r2SCAN run on Nd5O4(TeO3)2Cl3 (C2/m) finished: electron mass (along b) = 0.63 m_e, electron mass (along c) = 1.2 m_e, electron mass (along a) = 35 m_e
r2SCAN+U run on K2NiSnO4 (C2) finished: electron mass (along b) = 0.39 m_e, electron mass (normal to the ab plane) = 0.40 m_e, electron mass (along a) = 0.46 m_e
r2SCAN+rVV10 run on RbLiNpBr6 (P-31c) finished: electron mass (in the ab plane) = 34 m_e
r2SCAN run on Sm3(BO3)S3 (P-1) finished: electron mass (at 11° from b) = 0.40 m_e, electron mass (at 11° from the normal to the bc plane) = 0.44 m_e, electron mass (along c) = 14 m_e
r2SCAN run on NaHg2O2I (P6222) finished: electron mass (in the ab plane) = 0.35 m_e, electron mass (along c) = 0.95 m_e
r2SCAN+rVV10 run on PbFCl-type BaHBr finished: electron mass (in the ab plane) = 0.44 m_e, electron mass (along c) = 0.80 m_e
r2SCAN run on CdSnF6 (R-3) finished: electron mass (in the ab plane) = 0.56 m_e, electron mass (along c) = 0.50 m_e
r2SCAN run on VBO4 (I-4) finished: electron mass (in the ab plane) = 4.5 m_e, electron mass (along c) = 8.0 m_e
r2SCAN+U+rVV10 run on ZrVBr6 (P-31m) finished: electron mass (in the ab plane) = 13 m_e, electron mass (along c) = 0.61 m_e
r2SCAN+rVV10 run on C13H15ClMoO3 (P-1) finished: electron mass (at 8° from a) = 12 m_e, electron mass (at 13° from c) = 26 m_e
r2SCAN run on trirutile ZnSb2O6 finished: electron mass (in the ab plane) = 0.27 m_e, electron mass (along c) = 0.23 m_e
r2SCAN+rVV10 run on LiAl(IO3)4 (P-1) finished: electron mass (at 13° from [111]) = 0.90 m_e, electron mass (at 11° from [11−1]) = 1.3 m_e, electron mass (at 20° from the normal to the bc plane) = 2.2 m_e
r2SCAN run on ZnAlF5 (Immm) finished: electron mass (along a) = 0.54 m_e, electron mass (along c) = 0.59 m_e, electron mass (along b) = 0.61 m_e
r2SCAN+rVV10 run on K3InPa2Te6 (C2/m) finished: electron mass (along b) = 7.6 m_e, electron mass (at 11° from the normal to the ab plane) = 16 m_e
r2SCAN run on AgNiSbS3 (P212121) finished: electron mass (along c) = 1.2 m_e, electron mass (along a) = 1.3 m_e, electron mass (along b) = 1.6 m_e
r2SCAN run on Y2As4O9 (P-1) finished: electron mass (at 26° from the normal to the bc plane) = 1.1 m_e, electron mass (at 8° from the normal to the ab plane) = 3.2 m_e, electron mass (at 14° from b) = 3.6 m_e
r2SCAN run on Cm2O2(CO3) (Cmcm) finished: electron mass (along b) = 1.3 m_e, electron mass (along a) = 1.4 m_e, electron mass (along c) = 2.0 m_e
r2SCAN run on Sr3ZnGe2O8 (P-3m1) finished: electron mass (in the ab plane) = 0.36 m_e, electron mass (along c) = 0.39 m_e
r2SCAN+rVV10 run on C28H36S2 (P-1) finished: electron mass (at 7° from a) = 1.3 m_e, electron mass (at 2° from b) = 8.9 m_e
r2SCAN+rVV10 run on CsAuPSe2S (C2/m) finished: electron mass (along b) = 0.21 m_e, electron mass (at 3° from c) = 0.55 m_e, electron mass (at 3° from the normal to the bc plane) = 2.6 m_e
r2SCAN+rVV10 run on Ag2GeF8 (C2/m) finished: electron mass (along b) = 2.8 m_e, electron mass (at 9° from c) = 4.3 m_e, electron mass (at 9° from the normal to the bc plane) = 12 m_e
r2SCAN+rVV10 run on K5TlCl6 (C2/m) finished: electron mass (at 7° from a) = 0.82 m_e, electron mass (along b) = 0.84 m_e, electron mass (at 7° from the normal to the ab plane) = 1.9 m_e
r2SCAN run on SmBS3 (Pna21) finished: electron mass (along a) = 2.1 m_e, electron mass (along b) = 2.4 m_e, electron mass (along c) = 3.2 m_e
r2SCAN run on Na2Ti4O9 (C2/m) finished: electron mass (along b) = 0.93 m_e
r2SCAN+rVV10 run on Sr2OI2 (Ibam) finished: electron mass (along c) = 0.41 m_e, electron mass (along b) = 0.43 m_e, electron mass (along a) = 0.84 m_e
r2SCAN+rVV10 run on C19H15FO2 (P-1) finished: electron mass (at 3° from [110]) = 19 m_e
r2SCAN+rVV10 run on Sr6As2PCl3 (C2/m) finished: electron mass (at 7° from the normal to the ab plane) = 0.45 m_e, electron mass (at 7° from a) = 0.46 m_e, electron mass (along b) = 0.47 m_e
r2SCAN run on RbNa(BH4)2 (P3m1) finished: electron mass (in the ab plane) = 0.69 m_e, electron mass (along c) = 1.1 m_e
r2SCAN+rVV10 run on Na2BaOTe (P4/mmm) finished: electron mass (in the ab plane) = 0.28 m_e, electron mass (along c) = 2.6 m_e
r2SCAN+U run on MnUO4 (Cmmm) finished: electron mass (along c) = 5.5 m_e, electron mass (along b) = 10 m_e, electron mass (along a) = 37 m_e
r2SCAN+rVV10 run on MgPSe2S (C2/m) finished: electron mass (along b) = 0.44 m_e, electron mass (along a) = 0.50 m_e, electron mass (normal to the ab plane) = 3.3 m_e
r2SCAN run on TlAg2RhF8 (P2/m) finished: electron mass (at 5° from [101]) = 0.60 m_e, electron mass (along [10−1]) = 1.2 m_e, electron mass (along b) = 1.4 m_e